First-principles data

Calculations on orthorhombic HfCrCuS$_4$ (Imma, No. 74) (at 300 kelvin) with r2SCAN yield a median free path (heat carriers) of 130 nm, a median speed (heat carriers) of 2.5 km/s and a median lifetime (heat carriers) of 48 ps. Calculations on tetragonal SnTiHfO$_6$ (P4$_2$nm, No. 102) (at 600 kelvin) with r2SCAN yield a median free path (heat carriers) of 13 nm, a median speed (heat carriers) of 3.4 km/s and a median lifetime (heat carriers) of 3.4 ps. Calculations on zinc-blende CdTe (F-43m) (at 300 K) with r2SCAN+rVV10 yield a median free path (heat carriers) of 160 nm, a median speed (heat carriers) of 1.7 km/s and a median lifetime (heat carriers) of 90 ps. With r2SCAN+U, we obtain for hexagonal V$_3$Ca$_2$O$_8$ (P6$_3$, No. 173) (at 300 kelvin) a median free path (heat carriers) of 13 nm, a median speed (heat carriers) of 2.9 km/s and a median lifetime (heat carriers) of 3.5 ps. With r2SCAN, we obtain for monoclinic calcium orthogermanate (P2$_1$/c, No. 14) (at 300 kelvin) a median free path (heat carriers) of 9.0 nm, a median speed (heat carriers) of 3.0 km/s and a median lifetime (heat carriers) of 2.4 ps. Calculations on tetragonal W$_5$Ge$_3$ (I4/mcm, No. 140) (at 600 kelvin) with r2SCAN yield a median free path (heat carriers) of 9.6 nm, a median speed (heat carriers) of 2.3 km/s and a median lifetime (heat carriers) of 4.8 ps. Calculations on Sr2ZnBiAs (P2_1/m) (calculated at 300 K) with r2SCAN+rVV10 yield a median free path (heat carriers) of 21 nm, a median speed (heat carriers) of 1.6 km/s and a median lifetime (heat carriers) of 13 ps. With r2SCAN, we obtain for cubic CrRu$_2$Ge (Fm$\bar{3}$m, No. 225) (at 600 kelvin) a median free path (heat carriers) of 13 nm, a median speed (heat carriers) of 2.4 km/s and a median lifetime (heat carriers) of 5.4 ps. Calculations on orthorhombic Rh$_3$BiO$_6$ (Cmmm, No. 65) (at 300 kelvin) with r2SCAN yield a median free path (heat carriers) of 140 nm, a median speed (heat carriers) of 2.7 km/s and a median lifetime (heat carriers) of 41 ps. Calculations on SrMn3(PO4)3 (Imma) (at 600 K) with r2SCAN+U yield a median free path (heat carriers) of 13 nm, a median speed (heat carriers) of 3.1 km/s and a median lifetime (heat carriers) of 3.4 ps. With r2SCAN+rVV10, we obtain for monoclinic InSbS$_4$ (P2/m, No. 10) (at 600 kelvin) a median free path (heat carriers) of 26 nm, a median speed (heat carriers) of 2.9 km/s and a median lifetime (heat carriers) of 7.7 ps. With r2SCAN, we obtain for rhombohedral IrSc$_3$O$_6$ (R$\bar{3}$, No. 148) (at 600 kelvin) a median free path (heat carriers) of 27 nm, a median speed (heat carriers) of 3.1 km/s and a median lifetime (heat carriers) of 7.7 ps.